Task: estimate the r2SCAN+rVV10 result for the (101) surface of Cu4MgBeSi2Te8 (P-4).
Answer: surface formation energy 0.52 J/m2

Task: estimate the r²SCAN result for the (001) surface of FeCu2Al2 (I4/mmm).
Answer: surface formation energy 1.77 J/m2

Q: What does r2SCAN+rVV10 give for the Li3Al5Te8(011) surface (P1)?
A: The surface formation energy is 0.46 J/m2.

Task: estimate the PBEsol result for the (111) surface of purple plague (AuAl2) (Fm-3m).
Answer: surface formation energy 1.21 J/m2

Q: What does r²SCAN give for the RaPdSi(410) surface (P213)?
A: The surface formation energy is 0.86 J/m2.

Task: estimate the r²SCAN result for the KNa3Al4Te6(001) surface (C2/m).
Answer: surface formation energy 0.36 J/m2

Q: What does r2SCAN+rVV10 give for the K2Mg7Sn2As8(001) surface (P-4m2)?
A: The surface formation energy is 0.23 J/m2.

Task: estimate the r²SCAN result for the Tl2WO4(10-12) surface (P-3m1).
Answer: surface formation energy 0.18 J/m2

Q: What does r2SCAN+rVV10 give for the As2P2S7(111) surface (P21/c)?
A: The surface formation energy is 0.16 J/m2.

Q: What does r²SCAN give for the BaBe3O4(10-11) surface (P6322)?
A: The surface formation energy is 1.20 J/m2.

Task: estimate the r²SCAN result for the (100) surface of Sr2ThSi4O12 (P4/nbm) (another cut) (remark: may be polar).
Answer: surface formation energy 2.35 J/m2

Q: What does r²SCAN give for the (001) surface of H3P7O9 (P-1)?
A: The surface formation energy is 0.02 J/m2.

Q: What does r2SCAN+rVV10 give for the LiRhAl2(111) surface (Fm-3m)?
A: The surface formation energy is 1.55 J/m2.

Task: estimate the r²SCAN result for the Mg3Zn8AlTe12(001) surface (P1).
Answer: surface formation energy 0.29 J/m2

Q: What does r²SCAN give for the Ta2B(01-12) surface (P-3m1)?
A: The surface formation energy is 2.76 J/m2.

Q: What does r²SCAN give for the Ca2LaReO4(PO4)2(100) surface (I41/amd)?
A: The surface formation energy is 0.45 J/m2.

Q: What does r²SCAN give for the Pb7PtTi16O40(102) surface (Amm2)?
A: The surface formation energy is 0.72 J/m2.

Q: What does r²SCAN give for the hexagonal Mn2P(11-21) surface?
A: The surface formation energy is 1.37 J/m2.

Task: estimate the r²SCAN result for the TaZnGa2(001) surface (Cmmm).
Answer: surface formation energy 1.48 J/m2

Q: What does r²SCAN give for the Sc2O3(011) surface (Pna21)?
A: The surface formation energy is 1.45 J/m2.

Q: What does r²SCAN give for the (321) surface of Sc2Os (I4/mcm)?
A: The surface formation energy is 1.59 J/m2.

Q: What does r2SCAN+rVV10 give for the W6TeBr3Cl7(01-12) surface (R32)?
A: The surface formation energy is 0.26 J/m2.

Q: What does r²SCAN give for the Hf7AgGa2(001) surface (P4/mmm)?
A: The surface formation energy is 1.53 J/m2.

Task: estimate the r²SCAN result for the Ni2PtSi6(001) surface (C2/c) (spin-restricted).
Answer: surface formation energy 0.99 J/m2